Within r2SCAN+U, trigonal Tl<sub>3</sub>Mn<sub>2</sub>VF<sub>9</sub> (P-3m1) is found to have a V NQCC (absolute value) of 0.042 MHz and a highest-frequency V NQR line of 0.009 MHz.
Within r2SCAN+rVV10, orthorhombic La<sub>4</sub>AsP<sub>2</sub> (Cmcm) is found to have an occupied As 4p band centre relative to E<sub>F</sub> of -2.56 eV, a P 3p electron count per atom (filled states) of 3.7 and an occupied P 3p band centre relative to E<sub>F</sub> of -2.64 eV.
orthorhombic Ba<sub>2</sub>CdAsP (Cmc2<sub>1</sub>) was studied in r2SCAN+rVV10, where its heat of formation equals -1.1 eV atom⁻¹.
orthorhombic Sr<sub>2</sub>RhPt (Amm2) was studied in r²SCAN, where its real dielectric function ε<sub>1</sub>(633 nm) equals 5.2 and its imaginary part of the relative permittivity at 633 nm equals 13.